According to harmonic transition-state theory on optB88-vdW//rev-vdW-DF2, the conversion of adsorbed CH3OH to adsorbed CH3O plus adsorbed hydrogen on Ru(0001) covered beforehand by 1.3 COD per nm² (1.59 nm² cell, cod: 1,5-cyclooctadiene) (remark: the same calculation in rev-vdW-DF2 missed its lab check on clean surfaces' barriers) has a log10 of the forward rate constant in s⁻¹ (200 °C) of 7.7, a log10 of the forward rate constant in s⁻¹ (300 °C) of 8.6, a log10 of the forward rate constant in s⁻¹ (400 °C) of 9.2 and a log10 of the backward rate constant in s⁻¹ (300 °C, per site at unit coverages) of 2.6.
According to harmonic transition-state theory on optB88-vdW//rev-vdW-DF2, the reaction MoO2(acac)2* → MoO(acac)2* + O* on Mo(321) precovered with 7.8 H per nm² (1.67 nm² cell, acac: acetylacetonate) (remark: the same calculation in rev-vdW-DF2 missed its lab check on clean surfaces' barriers; the barrier may be far too high, as the path may not begin at the reactant's lowest pose; no saddle was found on the path; may be too fast, as any rise to the separated fragments isn't counted) has a log10 of the forward rate constant in s⁻¹ (200 °C) of 2.4, a log10 of the forward rate constant in s⁻¹ (300 °C) of 4.4, a log10 of the forward rate constant in s⁻¹ (400 °C) of 5.7 and a log10 of the reaction probability per collision from the gas (300 °C, if the layer doesn't block it) of 0.0.
At the harmonic transition-state theory on r2SCAN+rVV10//rev-vdW-DF2 level, the reaction Rh(MeCp)(chd)* + O* → Rh(MeCp)* + cyclo[CH(O)CH2CH2CHCHCH]* on Rh(111) (chd: 1,3-cyclohexadiene) (remark: the same calculation in rev-vdW-DF2 missed its lab check on barriers; only an estimate, as no saddle converged; the slab's lower magnetic state isn't used; further bonds break past the saddle) shows a log10 of the forward rate constant in s⁻¹ (200 °C, per site at unit coverages) of -7.6, a log10 of the forward rate constant in s⁻¹ (300 °C, per site at unit coverages) of -4.3, a log10 of the forward rate constant in s⁻¹ (400 °C, per site at unit coverages) of -1.9 and a log10 of the backward rate constant in s⁻¹ (300 °C, per site at unit coverages) of -18.9.
According to harmonic transition-state theory on r2SCAN+rVV10//rev-vdW-DF2, the reaction Ru(Me-amd)2(CO)2* → Ru(Me-amd)(CO)2* + Me-amd* on Al-terminated RuAl(100) precovered with 14.9 Al per nm² (1.61 nm² cell, Me-amd: N,N'-dimethylacetamidinate) (remark: the same calculation in rev-vdW-DF2 missed its lab check on clean surfaces' barriers; the surface itself rearranges; the layer is metastable; DFT didn't follow the whole path; may be too fast, as any rise to the separated fragments isn't counted) has a log10 of the forward rate constant in s⁻¹ (200 °C) of 6.6, a log10 of the forward rate constant in s⁻¹ (300 °C) of 7.5, a log10 of the forward rate constant in s⁻¹ (400 °C) of 8.1 and a log10 of the reaction probability per collision from the gas (300 °C) of 0.0.
At the harmonic transition-state theory on optB88-vdW//rev-vdW-DF2 level, Ir(cyclo-C(CH2)CHCHCHCH)* → Ir* + cyclo-C(CH2)CHCHCHCH* on Ir(100) (remark: the same calculation in rev-vdW-DF2 missed its lab check on barriers; an adsorbate's ring lies on the surface, and has nearly left its metal) shows a log10 of the forward rate constant in s⁻¹ (200 °C) of -2.2, a log10 of the forward rate constant in s⁻¹ (300 °C) of 0.5 and a log10 of the forward rate constant in s⁻¹ (400 °C) of 2.4.